rock-salt InP in Fm-3m, -1.5% uniaxial strain along [111] / PBEsol / average DOS within approximately ±0.2 eV of the Fermi level: 0.524 states/eV per atom / mean magnitude of the group velocity on the Fermi surface: 7.473 10⁵ m/s / total energy per atom referenced to zero strain: 1.378 meV atom⁻¹ / longitudinal stress in uniaxial tension (+) or compression (−): -1.386 GPa
Li2TaNbO6 in P1 / r2SCAN / mean separation ⟨d⟩ between niobium and its 6 closest neighbors: 1.996 Å
Au2AgZn in P4/mmm, at 3 GPa / MS-B86bl (remark: doubtful: the cells may differ in a second way, such as a distortion that only some of them made, so their differences needn't come from the stated change) / average DOS within approximately ±0.2 eV of the Fermi level: 0.271 states/eV per atom / mean magnitude of the group velocity on the Fermi surface: 10.40 10⁵ m/s
MgLaCo2P2 in P-3m1 / vdW-DF-C09 / ΔHf: -0.81 eV atom⁻¹
orthorhombic Ga6NPSb4 in Pmm2, No. 25 / HSE06 / ΔHf: -0.15 eV atom⁻¹
tetragonal CaRu2Sb2 in I4/mmm, No. 139 / r2SCAN (remark: without LO-TO splitting) / top zone-centre optical mode: 253 cm-1
trigonal GaAl3N3As in P3m1, No. 156 / r2SCAN+rVV10 / average DOS within approximately ±0.2 eV of the Fermi level: 0.127 states/eV per atom
cubic Fr2TlInCl6 in Fm-3m, No. 225 / r2SCAN / average ε∞: 3.154 / n_avg (long-wavelength limit, mean over directions): 1.776 / Δn (ne − no): 0.000
Si2Al in P4/mmm, on the lattice of Ga2Al / AM05 (remark: doubtful) / mean magnitude of the group velocity on the Fermi surface: 10.94 10⁵ m/s
TaZr2Si3C6 in P3m1 / PBEsol / V/N: 12.8 Å³/atom
HfTiSe4 in P21 / MS0 / CBM effective mass: 0.87 m0
tetragonal MnGaAl in P4_2/mmc, No. 131 / PBEsol+SOC / average DOS within approximately ±0.2 eV of the Fermi level: 0.488 states/eV per atom / max. atomic spin moment ms: 1.440 μB / highest atom-resolved orbital moment mL in absolute value: 0.014 μB
LaAuOS in Cmme / MACE-MPA-0+D3(BJ) (machine-learned potential) / ΔHf: -2.15 eV atom⁻¹
tetragonal Cd2SeTe in P-4m2, No. 115 / r2SCAN / maximum phonon frequency at Γ (simulation cell): 171.4 cm-1
Ga2AlN3 in Imm2, +1% biaxial strain in the (001) plane / mBEEF / total energy per atom referenced to zero strain: 1.607 meV atom⁻¹ / average of the two in-plane principal stresses (tension taken as positive): 2.920 GPa
hexagonal RbTaSe2 in P-6m2, No. 187 / PET-OMat-S+D3(BJ) (machine-learned potential) / C44: 41.22 GPa / Poisson's ratio from the Hill-averaged bulk and shear moduli: 0.239 / longitudinal wave velocity of the polycrystalline aggregate: 4.004 km/s / isotropic aggregate VS: 2.345 km/s / Debye temperature ΘD from the average sound velocity: 272.0 K
orthorhombic BaCaMg2Au4Sn2 in C222, No. 21 / r2SCAN / computed VBM–CBM gap: 0.00 eV
rhombohedral CaAl2SnO6 in R3, No. 146 / SevenNet-0 (machine-learned potential) / bulk modulus B0: 152 GPa
MgCu2GeSe4 in I-42m / N12 / ΔHf: -0.42 eV atom⁻¹
monoclinic HgZn3S2Se2 in Pm, No. 6, +3% uniaxial strain along [100], other dimensions held / PBEsol / lowest zone-center optical phonon frequency (negative if imaginary): 34.18 cm-1
orthorhombic SnSiGe2 in Pmc2_1, No. 26 / PBEsol (remark: without LO-TO splitting) / top zone-centre optical mode: 384 cm-1
trigonal AgSnGaF6 in P3, No. 143 / HSE06 / computed minimum direct band gap: 5.226 eV
orthorhombic Zr2VSi2Ge in Cmmm, No. 65 / r2SCAN / lowest zone-center optical phonon frequency (negative if imaginary): -54.86 cm-1
Ti2V3C4 in C2/m / HSE06 / V/N: 10.0 Å³/atom
tetragonal Sc3Ti3Ru2Al4 in I4/mmm, No. 139 / HSE06 / bulk modulus B0: 123 GPa
cubic MgAu2Al in Fm-3m, No. 225 / PET-OMAD-S (machine-learned potential) / V/N: 16.5 Å³/atom
Ta2GaC MAX phase in P6_3/mmc, No. 194, +2.4% biaxial strain in the (0001) plane, other dimensions held / PBEsol / lowest zone-center optical phonon frequency (negative if imaginary): 58.95 cm-1
hexagonal ScTeH in P-6m2, No. 187 / PBEsol / Debye temperature ΘD from the average sound velocity: 427.9 K
rhombohedral Ti2PdTe3Se3 in R3, No. 146 / GW (G0W0@HSE06) / computed VBM–CBM gap: 0.52 eV
InTaF6 in Fm-3m / PBEsol / C44: 0.59 GPa / Poisson's ratio from the Hill-averaged bulk and shear moduli: 0.400
tetragonal CsCoO2 in P4/nmm, No. 129 / r2SCAN (remark: not the ground state; doubtful: two programs disagree under PBEsol; without LO-TO splitting) / top zone-centre optical mode: 765 cm-1
orthorhombic Na2SiP2 in Ibam, No. 72 / PBEsol / ΔHf: -0.41 eV atom⁻¹